{"formula": "gaseous Ti(vinyl)(NMe2)3", "case": "name: tris(dimethylamido)(vinyl)titanium", "xc": "ωB97X-D3(BJ)", "centre-to-ligand Ti–C distance [Å]": 2.106, "centre-to-ligand Ti–N distance [Å]": 1.877, "angle between the Ti–C and Ti–N bonds [deg]": 108, "N–Ti–N angle [deg]": 111}